{"compound": "Y on Hf's site near the interface of monoclinic HfO2(001) on amorphous SiO2", "system": "0.9 Å into the monoclinic HfO2 from interface 2, at a site bonded to 7 O", "method": "TASK", "remark": "one site in one model; the same calculation in HSE06 missed its lab check", "defect level (+1/-1) measured from the valence band edge of monoclinic HfO2 [eV]": 0.70}